{"compound": "Rb4KHg3F12", "space_group": "Im-3m", "method": "DFT-r2SCAN", "d ln M/d ln V": 0.13, "bulk modulus B [GPa]": 44.9}